Computed values

Calculations on Rh$_2$AlGe$_2$ in P3m1 with r²SCAN+rVV10 yield a net magnetic moment of 0.00 μB/atom.
Calculations on ScTa$_3$O$_6$ in P6$_3$/mcm with r2SCAN yield a shear modulus of 129 GPa and a Young's modulus of 315 GPa.
With HSE06, we obtain for CdGe$_8$S in R3m a theoretical least direct gap of 0.46 eV.
With r²SCAN+rVV10, we obtain for InAlSb2 in Pna21 a formation energy of -0.21 eV/atom.